When triclinic Y8AlSi2O16(AsO4) [No. 1] is calculated with DFT (r2SCAN), the heat of formation is -3.46 eV/atom.
We ran DFT (r2SCAN) on KPdSe [P21/c] and found that its heat of formation is -0.79 eV/atom.